Simulation summary

Compound	Space group	Theory	Remark	Magnetic moment [μB/atom]
KBC6H2	No. 12	DFT (r2SCAN)	-	0.00
CsTi50	I4/m	DFT-PBEsol	-	0.00
ZnGa14GeN16	P-4m2	r2SCANh	-	0.00
CrCl2	No. 12	r2SCAN+U+rVV10	-	0.00
CsZnPH4Br4	Pnma	DFT (r2SCAN)	-	0.00
CdAl	P-3m1	r2SCAN+rVV10	-	0.00
Y2Cu5Be2Al3	No. 12	HSEsol	-	0.00
Sr9As16Te9	No. 31	r2SCAN+rVV10	-	0.00
CuGeB6	No. 64	DFT (r2SCAN)	-	0.00
orthorhombic LiTiO(PO4)	-	r2SCAN+U	-	0.00
MnIr5	No. 10	DFT (r2SCAN)	-	0.00
BaO3	No. 41	DFT (r2SCAN)	-	0.00
Ta2Fe3Co4Pd9	No. 123	DFT (r2SCAN)	the magnetic order is undecided	0.72
NdHTe	No. 129	r2SCAN+rVV10	4f moments left out	0.00
NiRh2O6	No. 136	DFT (r2SCAN)	-	0.23
Na8SrZnW2N8	No. 1	hybrid DFT (HSE06)	-	0.00
alpha-GeSe	Pnma	vdW-DF3-opt2	-	0.00
Nb3W2Si3C	No. 12	r2SCAN+rVV10	-	0.00
TlGa5(OH)6F12	No. 2	DFT (r2SCAN)	-	0.00
BC2N	No. 8	DFT (r2SCAN)	-	0.00
Rh3SbTe2	No. 63	r2SCAN+rVV10	-	0.00
Ca10Al3Ti4Ta3Si10O50	No. 2	DFT (r2SCAN)	-	0.00
RuPdBe2	No. 51	DFT-PBEsol	-	0.00
orthorhombic CaFeO3	-	r2SCAN+U	-	0.80
Sr5Cu6O8	No. 229	DFT (r2SCAN)	-	0.00
Cs2KGdH6	No. 225	hybrid DFT (HSE06)	the magnetic order is undecided	0.70
NaTaPd5	No. 123	DFT (r2SCAN)	-	0.00
Na2AgAl13Te20	No. 1	DFT (r2SCAN)	-	0.00
Mg2ZnO3	No. 164	hybrid DFT (HSE06)	-	0.00
LT-TiPtGe	-	DFT (r2SCAN)	-	0.00
ThCr2Si2-type LaIr2Si2	-	DFT (r2SCAN)	-	0.00
In3AlAs4	Amm2	hybrid DFT (HSE06)	-	0.00